{"formula": "InGaZnO4 (amorphous, low density, 5.53 g/cm³)", "case": "O atom (of a hydroxyl; neighbours Zn at 1.91 Å (which has 4 O), Zn at 1.97 Å (3 O); H at 1.002 Å; 1.0 Å from the defect) at interstitial H (charge -1; as a hydroxyl; nearest metals Zn at 2.4 Å, Zn at 2.5 Å, Zn at 2.7 Å, In at 3.2 Å and Ga at 3.3 Å)", "xc": "LAK on r²SCAN geometries", "remark": "such values missed their lab check; a learned potential made the glass; it may ionize in a larger cell; metals trap two of the electrons, and in HSE06 such forms are almost never as stable as charge +1; includes a lasting rearrangement of the glass; the sign means little, as η is near 1", "C_Q(¹⁷O) [MHz]": -3.90, "EFG asymmetry parameter η": 0.82}